Simulation summary

1. Al2 Ca5 O14 Si3(010) surface (space group C2/c), top layer 2 O (out of 8 O), then 6 O (out of 8 O) and Ca, from the bulk band edges: HSE06 conduction band minimum below the vacuum level 0.22 eV
2. N2 Se1 U2(01-11) surface (space group P-3m1), top layer N, then U: r2SCAN E_surf 0.83 J/m²
3. Bi1 O8 P2 Y1 (space group I-4m2), Sn_Bi defect: HSE06 (remark: further charges may be stable) (+/−) charge transition level above the VBM 2.65 eV, (+/−) charge transition level below the CBM 3.59 eV
4. Cd1 Ge1 N2(100) surface (space group Pna2_1), top layer N, then CdGe: r2SCAN occupied surface-state level above the bulk VBM 0.59 eV, half the trace of the surface stress tensor (tensile positive) -0.4 N/m
5. S2 Si1 (space group P2_1/c), P_S defect, 4e Wyckoff site, (x, y, z) = (0.25, 0.14, 0.49): r2SCAN+rVV10 with HSE06 band edges 300 K emission peak width (FWHM) for capture of a VBM hole by the -1 charge state 0.39 eV
6. Cd1 Te1, (In_Cd–Ag_Cd) defect complex: HSE06 complex binding energy (energy released on pairing) for EF at the VBM 0.16 eV, complex binding energy (energy released on pairing) for EF at midgap 0.32 eV, complex binding energy (energy released on pairing) for EF at the CBM 0.32 eV, complex binding energy (energy released on pairing) for neutral pair from neutral constituents 1.68 eV
7. chalcopyrite BeSiP2(001) surface, top layer half a layer of P, then BeSi, from the bulk band edges: HSE06 E_vac − E_VBM 6.34 eV
8. Cd1 O4 Zn3(010) surface (space group Pmn2_1), top layer Zn2O2, then O, from the bulk band edges: HSE06 conduction band minimum below the vacuum level 5.12 eV
9. Ag1 Se2 Y1(100) surface (space group P-42_1m), top layer Se, then YAg, from the bulk band edges: r2SCAN conduction band minimum below the vacuum level 4.63 eV
10. cobaltite (CoAsS), (100) surface, top layer AsS, then 2 Co, from the bulk band edges: HSE06 conduction band minimum below the vacuum level 4.20 eV
11. Al1 Nd2 Ni2(101) surface (space group Immm), top layer Al, then Nd: r2SCAN E_vac − EF 3.54 eV
12. HoH2 (space group Fm-3m), (111) surface, ending in H over Ho: r2SCAN E_surf 0.88 J/m²